a collision-limit estimate on PBE0-D3(BJ) predicts that the gas-phase reaction IrCl(PF3)2 → Ir(PF3)2 + Cl (remark: not checked against measurements) has an upper bound on log10(k∞/s⁻¹) at 200 °C of -29.5, an upper bound on log10(k∞/s⁻¹) at 300 °C of -21.2 and an upper bound on log10(k∞/s⁻¹) at 400 °C of -15.4. HSE06 on r2SCAN geometries predicts that an O atom (bonded to 3 In and 1 Zn; to 3 In without the defect; 3.48 Å from the defect) at interstitial H (charge -1; as a hydroxyl; nearest metals Zn at 2.5 Å, Zn at 2.6 Å, Ga at 2.7 Å, In at 2.8 Å and Ga at 3.0 Å) in amorphous oxide with a metal composition of In:Ga:Zn = 2:1:1 (remark: such values missed their lab check; a learned potential made the glass; the structure isn't a minimum in HSE06; metals trap two of the electrons, and in HSE06 such forms are almost never as stable as charge +1; includes a lasting rearrangement of the glass; the sign means little, as η is near 1) has a ¹⁷O quadrupolar coupling constant C_Q of 3.51 MHz.